Formula  Symmetry  measured  Functional  Result
Sc2NiRhIn4  Amm2  -  r2SCAN  volume 20 Å³ per atom
Ni7Ge3  No. 12  -  r2SCAN  reflectance (450 nm) 49 %; reflectance (550 nm) 58 %; reflectance (633 nm) 61 %; reflectance (650 nm) 62 %
YLi2AsO  No. 123  -  r2SCAN  hole mass (in the ab plane) 0.11 m_e; hole mass (along c) 25 m_e
RbPb2CeCl8  P2/m  -  r2SCAN+U  electron mass (at 2° from [101]) 11 m_e; electron mass (at 3° from [10−1]) 47 m_e
Ca2La2Pd3  R-3m  -  r2SCAN  states at the Fermi level 0.71 per eV per atom
In2SBr  C2/m  -  r2SCAN + spin-orbit coupling  valence spin splitting 0.00 meV; valence spin splitting coefficient α 0.00 eV Å; conduction spin splitting 0.00 meV; conduction spin splitting coefficient α 0.00 eV Å
Au4AgSr2Sb3  No. 115  -  r2SCAN+rVV10  unscreened plasma energy of free electrons 3.74 eV; least unscreened plasma energy over polarisations 3.18 eV; lowest plasmon 11.98 eV; sunlight absorbed by an opaque piece 48 %; daylight through a 10 nm film 26 %; width of hyperbolic range 0.00 eV
CsTlCrO4  P21/m  -  r2SCAN  energy above hull 6 meV/atom; cohesive energy 4.37 eV/atom; density 5.47 g/cm³; formation energy with spin-orbit coupling -1.824 eV/atom
ScCuAl5  P4/mmm  -  r2SCAN  quadrupole coupling size (Cu) 4.12 MHz; highest NQR line (Cu) 2.06 MHz
ZnCl2·3H2O  No. 2  -  r2SCAN+rVV10  electrons per atom (filled shells, Cl 3p) 5.6; band centre from the valence band top (filled shells, Cl 3p) -1.18 eV
SrCo2P2O8  No. 2  -  r2SCAN+U  bulk over shear modulus 2.32; longitudinal sound speed 5.22 km/s; transverse sound speed 2.73 km/s; mean sound speed 3.05 km/s; Debye temperature 380 K; minimum lattice thermal conductivity 1.0 W/(m K)
ZrO2  Pbca  bulk modulus 220 GPa (orthorhombic-I, powder, isothermal, high-pressure phase, extrapolated to zero pressure, K' assumed 5, diamond anvil cell XRD); ZrO2 (monoclinic, P21/c): shear modulus 96.5 GPa, density 5.83 g/cm³; ZrO2 (phase not stated): Young's modulus 205 GPa (structural ceramic), Poisson's ratio 0.3 (ceramic)  r2SCAN  shear modulus 70.1 GPa; Young's modulus 186 GPa; Poisson ratio 0.33; density 5.11 g/cm³; hydrostatic bulk modulus 178 GPa; universal anisotropy index 0.81
Co3Ge2  No. 187  -  r2SCAN  net magnetic moment 0.0 μB per atom
Ca2Mg3Au9  C222  -  r2SCAN  field gradient Vzz (Ca) 1.12 ×10²¹ V/m²; field gradient's asymmetry (Ca) 0.03; quadrupole coupling size (Ca) 1.10 MHz; highest NQR line (Ca) 0.236 MHz
Sn12LaCa3  No. 123  -  r2SCAN  states at the Fermi level 0.39 per eV per atom
La4N2Te3  C2/c  -  r2SCAN+rVV10  electrons per atom (filled shells, La 5d) 1.8; band centre from the valence band top (filled shells, La 5d) -2.40 eV; electrons per atom (filled shells, La 4f) 0.2; band centre from the valence band top (filled shells, La 4f) -1.17 eV; electrons per atom (filled shells, N 2p) 3.9; band centre from the valence band top (filled shells, N 2p) -1.46 eV
MgCu2F6  No. 58  -  r2SCAN  nearest neighbours (Cu–F) 1.88 Å; nearest neighbours (Mg–F) 1.97 Å
Ga3CuHf2  No. 8  -  r2SCAN  electrons per atom (filled shells, Ga 4p) 2.4; band centre from the Fermi level (filled shells, Ga 4p) -3.57 eV
TiVAl6  P4/mmm  -  r2SCAN  shear modulus 106 GPa; Young's modulus 247 GPa; Poisson ratio 0.17; density 3.60 g/cm³; hydrostatic bulk modulus 123 GPa; universal anisotropy index 0.34
Rb3EuP2O8  No. 164  -  r2SCAN  formation energy -2.7 eV per atom
Pd11Zr9  No. 87  -  r2SCAN  interband ε2 (0.5 eV) 97; interband ε2 (0.75 eV) 55; interband ε2 (1 eV) 40; interband ε2 (1.25 eV) 28; interband ε2 (1.5 eV) 20; interband ε2 (2 eV) 14
Sc4Pd5Zn  P4/mmm  -  r2SCAN  volume 17 Å³ per atom
NiCo  No. 8  -  r2SCAN  mean Bader basin volume (Co) 10.5 Å³; mean Bader basin volume (Ni) 10.7 Å³
Sn3Rb2Cl8  No. 12  -  r2SCAN + spin-orbit coupling  valence spin splitting 0.00 meV; valence spin splitting coefficient α 0.00 eV Å; conduction spin splitting 0.00 meV; conduction spin splitting coefficient α 0.00 eV Å